First-principles data

When SrCm2O4 in No. 63 is calculated with hybrid DFT (HSE06), the calculated band gap is 3.69 eV.

When AgLaSe3Sr in No. 62 is calculated with hybrid DFT (HSE06), the calculated band gap is 2.16 eV.